CuPt-ordered Ga2AsSb (R3m); PET-OMat-S (machine-learned potential); cell volume per atom 27 A^3/atom
Ti2Pt3Se10 (P-3m1); DFT-r2SCAN (remark: doubtful); mean density of states in a window of roughly ±0.4 eV centred on E_F 0.250 states/eV per atom
wolframite-type scandium niobate (P2/c), ε_biax = -1% in the (001) plane; DFT-r2SCAN; lattice parameter a 4.780 angstrom; unit cell dimension b 5.638 angstrom; c lattice constant 5.144 angstrom; density 4.838 g/cm³; average nearest-neighbour interatomic distance 1.941 angstrom; minimum first-shell distance around O 1.878 angstrom
WPtS4 (P2/m), P = 0.5 GPa; r2SCAN+rVV10; d_max from W to its first coordination shell 2.426 angstrom; relative volume change -1.340 %
Co3Fe (C2/m), +1.2% biaxial strain in the (001) plane; MEAM (force field); cell volume per atom 11 A^3/atom
elpasolite cesium silver antimony chloride, biaxially strained by +3% in the (001) plane, cell otherwise fixed; HSE06@PBE; theoretical minimum vertical band gap 3.317 eV
molybdenum trichloride (MoCl3), 2D sheet, under an in-plane biaxial strain of +2.4%; DFT-PBEsol; theoretical band-gap energy 0.4 eV
La2LuAl3O9 (Cmmm); LAK; theoretical minimum vertical band gap 4.287 eV
Na4IrO4 (I4/m), -3.6% axial strain along [110] at fixed cross-section; SevenNet-0 (machine-learned potential); strain energy 2.785 meV/atom; uniaxial stress σ (positive in tension) -1.877 GPa
Hf3Zr3Si2O16 (C2); DFT-PBE; theoretical band-gap energy 4.1 eV
KLi6BiO6 (R-3m), ε_[1-100] = +0.5%, uniaxial; GLLB-SC; average electron effective mass 0.67 m_e
CoPt2Cu (Pmmm); MACE-MPA-0 (machine-learned potential); Voigt–Reuss–Hill shear modulus 82.80 GPa; Hill-averaged Young's modulus 219.5 GPa; ν_H 0.325; speed of sound (longitudinal, polycrystalline) 4.538 km/s; transverse elastic wave velocity in the polycrystal 2.309 km/s; θ_D^el 321.9 K